Task: estimate the r2SCAN with HSE06 band edges result for Cl replacing O in indium aluminum oxide (In3AlO6) in R-3 (18f site at (0.02, 0.2, 0.4), most favorable growth conditions for the defect) (remark: further charges may be stable).
Answer: energy of formation for net charge +1 with the electron chemical potential at the VBM -0.96 eV and energy of formation for net charge 0 with the electron chemical potential at the VBM 2.34 eV

Q: What does r2SCAN+rVV10 with HSE06 band edges give for Se vacancy in CuHg2AlSe4 in I-4 (in the growth that favours it most) (remark: further charges may be stable)?
A: The energy of formation for net charge +2 with the electron chemical potential at the VBM is 1.10 eV, the energy of formation for net charge 0 with the electron chemical potential at the VBM is 1.42 eV, the energy of formation for net charge -1 with the electron chemical potential at the VBM is 2.60 eV and the energy of formation for net charge -2 with the electron chemical potential at the VBM is 3.48 eV.

Q: What does r2SCAN with HSE06 band edges give for a Cd monovacancy in wurtzstannite copper cadmium germanium sulfide (growth conditions giving the lowest defect formation energy) (remark: further charges may be stable)?
A: The energy of formation for net charge 0 with the electron chemical potential at the VBM is 2.29 eV and the energy of formation for net charge -2 with the electron chemical potential at the VBM is 2.60 eV.

Q: What does r2SCAN+rVV10 with HSE06 band edges give for a Cd monovacancy in wurtzite cadmium selenide in P6_3mc (growth conditions giving the lowest defect formation energy) (remark: further charges may be stable)?
A: The energy of formation for net charge +2 with the electron chemical potential at the VBM is 1.58 eV, the energy of formation for net charge 0 with the electron chemical potential at the VBM is 2.32 eV, the energy of formation for net charge -1 with the electron chemical potential at the VBM is 2.59 eV and the energy of formation for net charge -2 with the electron chemical potential at the VBM is 3.43 eV.

Q: What does r2SCAN with HSE06 band edges give for H at an interstitial site in strontium scandium gallium sulfide (Sr2ScGaS5) in Cmc2_1 (growth conditions giving the lowest defect formation energy)?
A: The energy of formation for net charge +1 with the electron chemical potential at the VBM is -0.26 eV and the energy of formation for net charge -1 with the electron chemical potential at the VBM is 4.27 eV.

Q: What does r2SCAN with HSE06 band edges give for H at an interstitial site in monoclinic zinc diarsenide (growth conditions giving the lowest defect formation energy)?
A: The energy of formation for net charge +1 with the electron chemical potential at the VBM is 1.23 eV and the energy of formation for net charge -1 with the electron chemical potential at the VBM is 2.30 eV.

Task: estimate the r2SCAN with HSE06 band edges result for Si replacing vanadium in VCu3Te3S in R3m (growth conditions giving the lowest defect formation energy).
Answer: energy of formation for net charge 0 with the electron chemical potential at the VBM 1.40 eV and energy of formation for net charge -1 with the electron chemical potential at the VBM 1.46 eV

Task: estimate the r2SCAN with HSE06 band edges result for a Hf monovacancy in hafnium tin oxide (HfSnO4) in Cmmm (growth conditions giving the lowest defect formation energy).
Answer: energy of formation for net charge +3 with the electron chemical potential at the VBM 6.05 eV, energy of formation for net charge +1 with the electron chemical potential at the VBM 7.50 eV, energy of formation for net charge 0 with the electron chemical potential at the VBM 8.77 eV, energy of formation for net charge -1 with the electron chemical potential at the VBM 10.17 eV, energy of formation for net charge -3 with the electron chemical potential at the VBM 13.22 eV and energy of formation for net charge -4 with the electron chemical potential at the VBM 15.41 eV